α-Al2O3 (R-3c), vacancy–Y complex (V_O–Y_Al), charge +1, spin 1/2, about C1 symmetry, nucleus: Al with 5 O at 1.79 to 1.98 Å, 2.94 Å from the atom with the most spin by HSE06 (remark: the isotropic part lacks core polarization) -> isotropic ²⁷Al hyperfine coupling a 48.1 MHz, axial ²⁷Al hyperfine coupling b (A∥ = a + 2b) 8.17 MHz
wurtzite AlN (P63mc), Re on Al's site, charge -1, spin 5/2, about C3v symmetry, nucleus: Al with 4 N at 1.89 Å, 5.14 Å from the atom with the most spin by HSE06 (remark: the isotropic part lacks core polarization) -> isotropic ²⁷Al hyperfine coupling a 2.53 MHz, axial ²⁷Al hyperfine coupling b (A∥ = a + 2b) 0.28 MHz